DFT results

NiZr5Sb9 (P4/n, tetragonal), 121Sb Mössbauer effect
functional: r2SCAN
site-averaged isomer shift δ_IS (rel. to InSb): 0.39 mm/s

IrHoGe (Pnma, orthorhombic)
functional: r2SCAN
average Bader volume of Ho: 15.2 Å^3
average Bader volume of Ir: 23.3 Å^3
average Bader volume of Ge: 16.6 Å^3

La5MgRe3O16 (P-1)
functional: r2SCAN
enthalpy of formation: -2.92 eV/atom

ordered BaZn2Sn0.5Si1.5 (P-4m2, tetragonal)
functional: r2SCAN
⟨q_Bader⟩(Ba): 1.22 e
⟨q_Bader⟩(Zn): 0.03 e
⟨q_Bader⟩(Sn): -0.27 e
⟨q_Bader⟩(Si): -0.76 e